| compound | space group | case | functional | remark | interatomic distance of the most elongated Nb-N neighbor pair at 57.5% strain in tension [angstrom] | interatomic distance of the most elongated Nb-N neighbor pair at 60% strain in tension [angstrom] |
|---|---|---|---|---|---|---|
| NbN | Fm-3m | under a constant hydrostatic tension of 2 GPa, in tension along [111], other stresses relaxed, stress and strain counted from the hydrostatic state | r²SCAN | in r2SCAN the structure is unstable, or nearly so, even before it's strained | 2.595 | 2.619 |